H2O2 adsorbed on aminated monoclinic HfO2(001), with 3.8 bridging NH2 and 3.8 bridging OH per nm², non-dissociative adsorption, θ = 0.95 nm⁻² by RPBE-D3//r²SCAN+rVV10 (remark: not checked against measurements; the surface is metastable, as it has a lower form) -> ΔE_ads (negative means binding) -0.74 eV